Simulation summary

compound  symmetry  theory  remark  formation energy referenced to the I-42m phases of CsNa2SbSe4 and CsNa2SbS4 [meV atom⁻¹]
monoclinic CsNa2SbSe3S  Cm, monoclinic  DFT-LDA  doubtful: it includes the strain energy of another functional's geometry  0.563